Calculated properties

Q: What does r²SCAN+rVV10 with independent particles and HSE06's gap, at 589 nm give for Hg3Nb2O2F8 [Cm]?
A: The birefringence at 589 nm (if below the direct band gap) is 3.447 and the refractive index n at 589 nm (below the direct band gap) is 3.41.

Task: estimate the r²SCAN with independent particles and HSE06's gap, at 589 nm result for ScSBr [#131].
Answer: birefringence at 589 nm (if below the direct band gap) 0.187 and refractive index n at 589 nm (below the direct band gap) 2.44

Task: estimate the r²SCAN with independent particles and HSE06's gap, at 589 nm result for antifluorite dipotassium monoxide.
Answer: birefringence at 589 nm (if below the direct band gap) 0.000 and refractive index n at 589 nm (below the direct band gap) 1.75

Task: estimate the r²SCAN+rVV10 with independent particles and HSE06's gap, at 589 nm result for SnTa2O6 [C2/c].
Answer: birefringence at 589 nm (if below the direct band gap) 0.188 and refractive index n at 589 nm (below the direct band gap) 2.43

Q: What does r²SCAN+rVV10 with independent particles and HSE06's gap, at 589 nm give for CdSnSBr2 [Cmcm]?
A: The birefringence at 589 nm (if below the direct band gap) is 0.086 and the refractive index n at 589 nm (below the direct band gap) is 2.54.

Task: estimate the r²SCAN+rVV10 with independent particles and HSE06's gap, at 589 nm result for ZnP2S3 [#143].
Answer: birefringence at 589 nm (if below the direct band gap) 0.296 and refractive index n at 589 nm (below the direct band gap) 2.48

Task: estimate the r²SCAN+rVV10 with independent particles and HSE06's gap, at 589 nm result for CuNaCO3 [#62].
Answer: birefringence at 589 nm (if below the direct band gap) 0.297 and refractive index n at 589 nm (below the direct band gap) 1.91

Task: estimate the r²SCAN with independent particles and HSE06's gap, at 589 nm result for Sb4O5 [#44].
Answer: birefringence at 589 nm (if below the direct band gap) 0.008 and refractive index n at 589 nm (below the direct band gap) 2.29

Q: What does r²SCAN with independent particles and HSE06's gap, at 589 nm give for SnRb3P3S8 [#63]?
A: The birefringence at 589 nm (if below the direct band gap) is 0.368 and the refractive index n at 589 nm (below the direct band gap) is 2.39.

Q: What does r²SCAN with independent particles and HSE06's gap, at 589 nm give for Mg2P2Se6 [#148]?
A: The birefringence at 589 nm (if below the direct band gap) is 0.441 and the refractive index n at 589 nm (below the direct band gap) is 2.59.

Q: What does r²SCAN+rVV10 with independent particles and HSE06's gap, at 589 nm give for TaHg2OF4 [#2]?
A: The birefringence at 589 nm (if below the direct band gap) is 2.270 and the refractive index n at 589 nm (below the direct band gap) is 2.92.

Task: estimate the r²SCAN+rVV10 with independent particles and HSE06's gap, at 589 nm result for WCd2S4Cl2 [#21].
Answer: birefringence at 589 nm (if below the direct band gap) 0.190 and refractive index n at 589 nm (below the direct band gap) 2.53

Task: estimate the r²SCAN with independent particles and HSE06's gap, at 589 nm result for Hg8Sb3O4F15 [P-1].
Answer: birefringence at 589 nm (if below the direct band gap) 0.233 and refractive index n at 589 nm (below the direct band gap) 1.92

Task: estimate the r²SCAN+rVV10 with independent particles and HSE06's gap, at 589 nm result for PbCl2-type tin dichloride.
Answer: birefringence at 589 nm (if below the direct band gap) 0.104 and refractive index n at 589 nm (below the direct band gap) 2.29

Q: What does r²SCAN with independent particles and HSE06's gap, at 589 nm give for LiSr2ReO6 (lithium strontium rhenium oxide) [#148]?
A: The birefringence at 589 nm (if below the direct band gap) is 0.000 and the refractive index n at 589 nm (below the direct band gap) is 2.34.

Task: estimate the r²SCAN with independent particles and HSE06's gap, at 589 nm result for MgTe2O5 [#60].
Answer: birefringence at 589 nm (if below the direct band gap) 0.092 and refractive index n at 589 nm (below the direct band gap) 2.12